Formula, Symmetry, Case, Functional, Remark, Result
chalcopyrite zinc silicon arsenide, "I-42d, tetragonal", -, PBE, -, electron effective mass 0.06 m0
EuHoFeGe2, "C2/m, monoclinic", -, PBE+U, -, mean atomic volume 22 A^3/atom
W2TiVO8, "Immm, orthorhombic", +2.4% (001) biaxial strain, HSE06, not the ground state, total magnetic moment per atom 0.2 μB per atom
GeSiO4, "P2_1, monoclinic", -3% uniaxial strain parallel to [100], rigid-ion Morse (force field), -, uniaxial tensile stress (negative in compression) -0.359 GPa